DFT results

Task: estimate the HSE06-D3(BJ) on r2SCAN+rVV10 geometries result for an α-In₂Se₃ homobilayer (both tetrahedrally coordinated sides at the interface) switching from AcBbA BcCaB to AcBbA CaAbC by interlayer sliding (ε_xx = ε_yy = -1%, atomic planes listed from the bottom, A/B/C for anions and a/b/c for cations) (remark: not checked against measurements; a layer's own planes slip at some shifts, so it may keep its form only by symmetry).
Answer: change in the electrostatic potential discontinuity, top-side minus bottom-side vacuum 4.7 mV and switchable 2D polarization (half the absolute change in out-of-plane dipole moment per unit area) 0.021 pC/m